Simulation summary

CuScF2Cl2 in P4mm
functional: LDA
remark: doubtful: it includes the strain energy of another functional's geometry
formation energy: -2.36 eV/atom

MoNbTe4, 2D sheet, +4% biaxial strain in its plane
functional: PBEsol
remark: doubtful
energy relative to the unstrained cell: 26.86 meV/atom

MnEuSi2O6 in C2/c, no. 15
functional: PBE+U
lattice constant a: 10.14 Å
lattice constant b: 9.525 Å
lattice constant c: 5.359 Å
β of the conventional cell: 104.0 °

Ta2WMoP4 in Pmm2, +1% uniaxial strain along [100], other dimensions held
functional: r2SCAN
density of states within about 0.2 eV of the Fermi level: 0.436 states/eV per atom
energy relative to the unstrained cell: 1.471 meV/atom
uniaxial stress, positive in tension: 3.170 GPa

Hf3CaBa2O9 in Cmmm, no. 65
functional: HSE06
calculated smallest direct gap: 5.443 eV

Ge2SSe in P21/c, no. 14
functional: PET-OMat-S (machine-learned potential)
remark: doubtful: it includes the strain energy of another functional's geometry
formation energy: -0.24 eV/atom

Cd3PbS2Se2 in Cm, no. 8, -2% biaxial strain in the (100) plane
functional: PBEsol
hole mass (harmonic mean over directions): 0.802 m_e
energy relative to the unstrained cell: 2.889 meV/atom
mean in-plane stress, positive in tension: -0.485 GPa

Zn5S3SeTe in Imm2, no. 44, -1% biaxial strain in the (001) plane
functional: LAK
energy relative to the unstrained cell: 1.122 meV/atom
mean in-plane stress, positive in tension: -0.852 GPa

gallium(III) phosphate (GaPO4) in I-4, no. 82
functional: MS2
mean electron effective mass: 0.55 m_e

Ti2NaCP in P4mm, no. 99
functional: PET-OMAD-S (machine-learned potential)
bulk modulus: 47 GPa

GaInN2 in P-4m2, no. 115, -2% biaxial strain in the (001) plane
functional: PBE
lowest optical phonon at the zone centre (negative if imaginary): 139.8 cm⁻¹

InGaMgO4 in R3m, -3% biaxial strain in the (0001) plane
functional: PET-OMat-S (machine-learned potential)
energy relative to the unstrained cell: 18.56 meV/atom
mean in-plane stress, positive in tension: -8.536 GPa

GeSiO4 in P321, no. 150, at 6 GPa
functional: PBEsol
mean electron effective mass: 0.53 m_e

Sr2HfTiO6 in Amm2, +2% biaxial strain in the (001) plane
functional: SevenNet-0 (machine-learned potential)
volume: 13.8 Å³/atom

CrNaSe2 in R-3m, no. 166, +4.5% shear strain between [0001] and [1-100]
functional: PBEsol
remark: without LO-TO splitting
highest zone-center phonon frequency: 267 cm-1

Sc2TiSiO7 in Cm, -0.5% uniaxial strain along [100]
functional: MACE-MPA-0 (machine-learned potential)
energy relative to the unstrained cell: 0.204 meV/atom
uniaxial stress, positive in tension: -1.036 GPa